Simulation summary

formula  space group  system  functional  remark  result
Cr$_{2}$Y$_{2}$CSi$_{2}$  C2/m  -  r²SCAN  -  electronic density of states near the Fermi level (within about 0.4 eV) 0.455 states/eV per atom
In$_{3}$AsSSe$_{2}$  Pmn2$_{1}$  Ge$_{\mathrm{As}}$, on 1 of 4 sublattice sites  r²SCAN+SOC  doubtful: it includes the strain energy of another functional's geometry  energy of substitution 1.4 eV
Tl5F3Br2  C2/m  (010) surface, 8.6 Å film  PET-MAD-S 1.6 (machine-learned potential)  -  surface energy 0.1 J/m2
Pt$_{5}$Mg$_{2}$Sb  Pbam  neutral He$_{\mathrm{i}}$, 32-atom supercell  r²SCAN  -  maximum atomic displacement in the host lattice 0.554 angstrom
RuPt2NiAl4  I4/mmm  Au substituting for Ni, 1 in 4  GGA-PBEsol  -  energy of substitution 0.7 eV
Mg$_{2}$Sr$_{3}$  P4/mmm  -  AM05  -  bulk elastic modulus 22 GPa
Cs2SnBrI3  Immm  (100) surface, 5.8 Å film  rMS-RPBEl  -  E$_{vac}$ − E$_{CBM}$ 2.8 eV
RuSc$_{6}$P$_{2}$(10$\bar{1}$0) surface  P$\bar{6}$2m  12.4 Å slab  HSEsol+SOC  -  workfunction 2.8 eV